Computed values

[GGA-PBEsol] MgCuAs (P4/nmm), (001) surface, 6.2 Å film: surface formation energy = 0.7 J/m2
[MACE-MPA-0 (machine-learned potential)] ZrWSi (No. 46), (010)-oriented surface, 9.4-Å-thick slab: surface formation energy = 2.6 J/m2
[GGA-PBE] HfTiO4 (P2/c), (001) surface, 7.6 Å film (remark: doubtful: it includes the strain energy of another functional's geometry): surface formation energy = 1.0 J/m2
[GGA-PBE] ordered TiSi0.5Ge0.5 (No. 12), (100)-oriented surface, 4.3-Å-thick slab (remark: doubtful: it includes the strain energy of another functional's geometry): surface formation energy = 0.9 J/m2
[MACE-MPA-0 (machine-learned potential)] IrCo5 (No. 65), (010)-oriented surface, 5.3-Å-thick slab: surface formation energy = 2.7 J/m2
[PBEsol+D3(BJ)] tetragonal GeS2 (No. 122), (110)-oriented surface, 5.9-Å-thick slab (remark: doubtful: it includes the strain energy of another functional's geometry): surface formation energy = 0.8 J/m2
[LDA] hexagonal PdTe, (11-20)-oriented surface, 10.5-Å-thick slab (remark: doubtful: it includes the strain energy of another functional's geometry): surface formation energy = 0.8 J/m2
[RPBE] VCr2O6 (No. 136), (001)-oriented surface, 8.6-Å-thick slab (remark: doubtful: it includes the strain energy of another functional's geometry): surface formation energy = 1.0 J/m2
[GGA-PBE] ordered Ta0.5Nb0.5Ga3 (No. 67), (110)-oriented surface, 9.2-Å-thick slab: surface formation energy = 1.2 J/m2
[MACE-MPA-0 (machine-learned potential)] AgCuAl2 (No. 160), (11-20)-oriented surface, 7.2-Å-thick slab: surface formation energy = 0.9 J/m2
[PET-OMAD-S (machine-learned potential)] Ti2VMoN2 (No. 44), (100)-oriented surface, 4.0-Å-thick slab: surface formation energy = 2.0 J/m2
[GGA-PBE] Li2NbBiO6 (R-3), (11-20) surface, 10.4 Å film (remark: doubtful: it includes the strain energy of another functional's geometry): surface formation energy = 0.8 J/m2
[revPBE+D3(BJ)] GaAlO3 (No. 148), (10-11)-oriented surface, 16.1-Å-thick slab (remark: doubtful: it includes the strain energy of another functional's geometry): surface formation energy = 2.5 J/m2
[GGA-PBEsol] cuprite (Cu2O), (111)-oriented surface, 9.8-Å-thick slab: surface formation energy = 0.9 J/m2
[MACE-MPA-0 (machine-learned potential)] MoIr (R-3m), (10-10) surface, 3.9 Å film: surface formation energy = 2.6 J/m2
[LDA (VWN)] PdAu (No. 221), (110)-oriented surface, 13.7-Å-thick slab (remark: doubtful: it includes the strain energy of another functional's geometry): surface formation energy = 1.7 J/m2